Simulation summary

formula  system  functional  remark  result  observed
I-42d MgSiAs2(001)/P-4m2 InGaAs2(001) [zincblende (100)] heterojunction, coincidence cell 2  -  r2SCAN+rVV10 with HSE06 band edges  not checked against measurements  E_v(MgSiAs2) - E_v(InGaAs2) -0.48 eV; E_c(MgSiAs2) - E_c(InGaAs2) 0.72 eV  -
amorphous Tm0.8Si0.2O1.37N0.15 gate dielectric on 4H-SiC  -  r2SCAN with hybrid band edges  a learned potential made the glass; 4f levels left out  ΔE_v (barrier for holes) 1.553 eV  -
α-Ga2O3(0001)/Ni interface  -  r2SCAN with HSE06 band edges  this method failed its lab check  Schottky barrier Φ_n 1.41 eV; Schottky barrier Φ_p 3.21 eV  Ni on Ga2O3 (β): Schottky barrier for electrons 1.07 eV (film, 298 K, Ni/Au contact on Si-doped epitaxial layer)
TiSi(111) film on Si(001) substrate, Zr on the Ti site at the interface  1.12×10¹⁴ per cm²  r2SCAN meta-GGA  an idealized interface; this method failed its lab check  n-type Schottky barrier height 0.37 eV; valence-band Schottky barrier 0.41 eV  -
SiGe (59.375% Ge)/SiSn (3.125% Sn) interface, pseudomorphic on Si0.75Ge0.25(001)  -  HSE06+SOC  -  E_c(Si0.96875Sn0.03125) - E_c(Si0.40625Ge0.59375) -0.299 eV; E_v(Si0.40625Ge0.59375) - E_v(Si0.96875Sn0.03125) 0.447 eV; theoretical energy gap of Si0.40625Ge0.59375 0.834 eV; theoretical energy gap of Si0.96875Sn0.03125 0.982 eV  -
I41/amd TiO2(112)/Pmc21 AlGaN2(100) [wurtzite (11-20)] heterojunction  -  r2SCAN+rVV10 with HSE06 band edges  -  E_v(TiO2) - E_v(AlGaN2) -0.97 eV; E_c(TiO2) - E_c(AlGaN2) -1.76 eV  -
amorphous Ta0.5Ti0.5O1.64N0.41 gate dielectric on GaN  -  r2SCAN with hybrid band edges  a learned potential made the glass  ΔE_v (barrier for holes) 0.08 eV  -
InAlP2(001)/WIr3 interface  -  r2SCAN meta-GGA  -  areal energy density of the interface 1.08 J/m²  -
C2/m Ni3Sn4(001) on Pnma GaO2H(100)  -  r2SCAN+rVV10  -  shortest interfacial contact distance 2.22 Å; interfacial dipole shift 0.62 eV  -
R-3m B6P(10-11) on Fm-3m CrN(100)  -  r2SCAN+rVV10 with HSE06 band edges  -  E_v(B6P) - E_v(CrN) -0.87 eV; E_c(B6P) - E_c(CrN) 0.72 eV  -
I4/m Ga2Te5(100) on P63/mmc BaAgP(0001)  -  r2SCAN+rVV10 with HSE06 band edges  -  E_v(Ga2Te5) - E_v(BaAgP) -0.65 eV; E_c(Ga2Te5) - E_c(BaAgP) 0.11 eV  -
Fm-3m ThGe(100) on P4/mbm Nb3Si2(100)  -  r2SCAN+rVV10  -  ideal work of separation (W_sep) 2.69 J/m²; shortest interfacial contact distance 2.46 Å; Φ(ThGe) − Φ(Nb3Si2) 0.53 eV  -